Simulation summary

Formula; System; Functional; Activation entropy at 298 K and 1 bar (from separated reactants, singlet path) [J/(mol K)]; Zero-point contribution to the activation enthalpy (from separated reactants, singlet path) [kJ/mol]
gas-phase protolytic ligand exchange between Al(CH3)2Cl and CH3C(O)OH forming Al(CH3C(O)O)(CH3)2 and HCl; -; ωB97X-D3(BJ); -170.3; -6.3
gas-phase oxidative addition Rh(C2H4)2(acac) + HBr → RhH(C2H4)2(acac)Br; acac: acetylacetonate; ωB97X-D3(BJ); -145.3; 4.7